DFT results

zinc-blende BP (space group F-43m) (sheared by +3% between the [001] and [110] axes) was studied in PET-OMat-S (machine-learned potential), where its E(ε) − E(0) equals 5.722 meV atom⁻¹ and its shear stress σs equals 5.141 GPa.